## Zr3S [Cmcm], (023) surface
r2SCAN+rVV10 results
surface energy: 1.9 J/m2

## Y15C19 [P4/mnc]
r2SCAN results
formation energy: -0.5 eV/atom

## AuSn3Se2 [P-3m1], elements: metals
r2SCAN+rVV10 results
energy of the cheapest swap of two unlike atoms: 1.01 eV

## Mg2CuZn [Fm-3m]
r2SCAN results
magnetic moment: 0.0 μB/atom